Calculated properties

PET-OMat-S (machine-learned potential) run on (11-20) rhombohedral Cd₂SSe surface in R-3m, 7.8-Å-thick slab finished: surface energy = 0.42 J/m²
GGA-PBE run on hexagonal Gd2O3 in P-3m1, (0001) surface, 6.0 Å film finished: surface energy = 0.71 J/m²
MACE-MPA-0 (machine-learned potential) run on AuAg3 in P63/mmc, (0001) surface, 9.4 Å film finished: surface energy = 0.67 J/m²
PBEsol+D3(BJ) run on (11-20) CuPt-ordered InGaP₂ surface, 4.0-Å-thick slab (remark: doubtful: it includes the strain energy of another functional's geometry) finished: surface energy = 0.84 J/m²